First-principles data

We ran RPBE on N at the Σ3 symmetric tilt boundary with (112) boundary plane and [1-10] tilt axis in fcc Ir (one solute atom per 0.72 nm²) (remark: the same calculation in r2SCAN missed its lab check) and found that its E_seg at the most stable segregation site, relative to an interstitial site in bulk Ir (negative if bound) is -0.59 eV.